DFT results

Q: What does GGA-PBE give for tetragonal ordered AlAs0.5P0.5 in P-4m2, tetragonal (-1.5% uniaxial strain along [001])?
A: The energy relative to the unstrained cell is 1.293 meV/atom and the uniaxial stress, positive in tension is -1.185 GPa.

Task: estimate the GGA-PBEsol result for rock-salt silicon carbide in Fm-3m, cubic.
Answer: density 4.033 g/cm³, mean distance to the nearest neighbour 2.021 Å, lattice constant a 4.042 Å and shortest distance from Si to another atom 2.021 Å
In the lab, SiC (moissanite (hexagonal), P63mc) shows a density of 3.2 g/cm³.